{"compound": "InGaZnO₄", "space_group": "P2/m, monoclinic", "system": "vanadium substituting for gallium, Ga and Zn ordered in rows, charge +1, spin 1/2, about Cs symmetry, nucleus: Zn with 4 O at 1.96 to 2.02 Å, 3.25 Å from the atom with the most spin, mean of 2 alike", "method": "DD-PBE0 on HSE06 geometries", "remark": "the isotropic part lacks core polarization", "⁶⁷Zn isotropic hyperfine interaction A_iso [MHz]": 5.66, "⁶⁷Zn dipolar hyperfine coupling T (A∥ = a_iso + 2T) [MHz]": 0.25}
{"compound": "wurtzite ZnO", "space_group": "P6₃mc, hexagonal", "system": "vacancy–lithium defect pair (VZn–LiZn), charge -2, spin 1/2, about C1 symmetry, nucleus: Zn with 4 O at 1.94 to 1.99 Å, 3.48 Å from the atom with the most spin", "method": "r²SCAN on HSE06 geometries", "remark": "the isotropic part lacks core polarization", "⁶⁷Zn isotropic hyperfine interaction A_iso [MHz]": -1.79, "⁶⁷Zn dipolar hyperfine coupling T (A∥ = a_iso + 2T) [MHz]": 0.10}